| Formula | Symmetry | System | Method | Remark | Result |
|---|---|---|---|---|---|
| β-Ti3Au | Pm-3n | Ir substituting for Au, 1 in 8 | r²SCAN+rVV10 | - | substitution energy -0.89 eV |
| Zn13Al2 | R-3m | neutral Zn vacancy (6-fold site), 30-atom cell | optPBE-vdW | - | density of states within about 0.4 eV of the Fermi level 0.348 states/eV per atom |
| FeRhNi₂ | P4/mmm | neutral nickel-on-iron antisite defect, 32-atom cell | r2SCAN | - | mean outward shift of the defect site's first shell of neighbours -0.010 Å; largest shift of a host atom 0.013 Å |
| Ga₃AlP₂Sb₂ | R3m | zinc-for-gallium substitution (site 1 of 3), 1 in 12 | HSE06 | - | density of states within about 0.4 eV of the Fermi level 0.094 states/eV per atom |
| Cu3Au-type VPt₃ | - | iridium-for-platinum substitution, 1 in 24 | r²SCAN+D3(BJ)-ATM | doubtful | density of states within about 0.4 eV of the Fermi level 0.887 states/eV per atom; spin polarisation near the Fermi level 55.74 %; net spin moment of the cell 10.51 μB; largest spin moment on one atom 1.769 μB |
| rutile-type RuO₂ | - | arsenic-for-ruthenium substitution, 1 in 8 | r²SCAN+D3(BJ)-ATM | - | substitution energy -0.02 eV |
| ZrVGe | I4/mmm | - | HSE06 | - | density of states within about 0.2 eV of the Fermi level 0.402 states/eV per atom |
| Sr₅Ag₃ | Fmmm | - | HSEsol | - | density of states within about 0.4 eV of the Fermi level 0.589 states/eV per atom |
| Li₂SiTeO₆ | R3 | neutral vacancy on the silicon sublattice, 70-atom cell | r²SCAN+D3(BJ) | - | net spin moment of the cell 4 μB; largest spin moment on one atom 0.657 μB |
| PbCdSTe | Pmm2 | - | rev-vdW-DF2 | - | calculated gap between filled and empty levels 0.000 eV |
| MgCu2Zn4 | I4/mmm | (100) surface, 9.5 Å film | LDA | doubtful: it includes the strain energy of another functional's geometry | surface energy 1.83 J/m2 |
| NaBeP (100) surface | P4/nmm | 13.1 Å film | HSE06 | - | calculated smallest direct gap 1.998 eV |
| ordered Cd₀.₈Zn₀.₂Te | I4̄ | neutral vacancy on the tellurium sublattice (next to 4 Cd), 30-atom cell, from the pure elements | PBEsol | - | formation energy 2.57 eV |
| AgAlSiTe4 | I-4 | neutral Al-on-Si antisite, 35-atom cell, from the pure elements | SevenNet-l3i5 (machine-learned potential) | - | formation energy -0.96 eV |
| InGa₂AlAs₄ | C2 | - | PET-OMat-S (machine-learned potential) | - | volume 25.1 Å³/atom |
| Sc₁₀In₃Te₃ | P6̄2m | tin-for-indium substitution, 1 in 6 | r²SCAN+SOC | doubtful: it includes the strain energy of another functional's geometry | substitution energy -0.57 eV |